Calculated properties

## Ni2AgRu4 (space group Imm2)
DFT-PBEsol results
formation enthalpy: 0.20 eV atom⁻¹

## B2 NiMn (space group Pm-3m)
DFT-r2SCAN results
magnetic moment: 2.40 μB/atom